First-principles data

YHf$_{2}$ (No. 166) (on the lattice of Lu2Y) was studied in GGA-PBEsol, where its density of states within about 0.2 eV of the Fermi level equals 1.268 states/eV per atom and its mean Fermi velocity equals 2.510 10⁵ m/s.